{"compound": "Li2ZnSnH8", "space_group": "P-1", "system": "at 5 GPa", "method": "PBEsol", "computed VBM–CBM gap [eV]": 1.33}
{"compound": "α-PbO", "space_group": "P4/nmm", "method": "rev-vdW-DF2", "computed VBM–CBM gap [eV]": 1.31, "measured": "band gap = 1.9 eV (tetragonal, indirect)"}